With DFT (PBE), we obtain for a MoSn₂(0001) slab (No. 180) (slab thickness = 7.4 Å) (remark: doubtful: it includes the strain energy of another functional's geometry) a surface energy of 1.0 J/m2.

Calculations on a Ni₂GeSi(010) slab (No. 26) (slab thickness = 11.5 Å) with DFT (PBE) yield a mean distance to the nearest neighbour of 2.306 Å, a distance between the film's outermost nuclei of 10.10 Å and a shortest distance between two atoms of 2.231 Å.

Calculations on As substituting for Se in CuRh2Se4 (I41/amd) (1 in 16) with r2SCAN meta-GGA yield a lattice constant a of 7.275 Å, a lattice constant c of 10.27 Å, a mean distance from the doped site to its 4 nearest neighbours of 2.406 Å and a change in volume per atom of -0.622 %.

With PBE+D3(BJ), we obtain for a 2D sheet of Zr₃Se₂S₄ (No. 2) (1-layer slab) an ionization energy of 6.1 eV.

Measurements on AlSb (zincblende, F-43m) find a smallest direct gap of 2.22 eV (298 K, electroreflectance). With HSE06@PBE, we obtain for wurtzite aluminium antimonide a computed smallest direct gap of 1.496 eV.

Calculations on a Sr₂SeS(110) slab (No. 123) (slab thickness = 15.5 Å) with DFT-LDA yield an electron affinity of 1.9 eV.

With DFT (PBEsol), we obtain for TaVO4 (Cmmm) a lattice constant a of 6.549 Å, a lattice constant b of 6.654 Å and a lattice constant c of 2.995 Å.

Calculations on a MgSnO₂(010) slab (No. 11) (slab thickness = 5.3 Å) with DFT (PBEsol) yield an electron affinity of 3.1 eV.

Calculations on Bi3SbSeTe5 (Pm) with PBE+D3(BJ) yield a mean spacing of the layers of 10.01 Å.

Calculations on TiMoAlC (No. 164) with DFT (PBEsol) yield a volume of 13 Å³/atom.

With PET-MAD-S 1.6 (machine-learned potential), we obtain for InAlS₃ (No. 161) a shear modulus (Hill average) of 41.91 GPa, a Young's modulus (Hill average) of 108.6 GPa, an elastic constant C11 of 159.3 GPa, an elastic constant C12 of 69.86 GPa, an elastic constant C13 of 49.89 GPa and an elastic constant C33 of 142.6 GPa.

Calculations on a neutral Ti vacancy in Ti2TaNbAl12 (Pmmm) (32-atom cell, from the pure elements) with rSCAN (remark: doubtful: it includes the strain energy of another functional's geometry) yield a defect formation energy of 2.9 eV.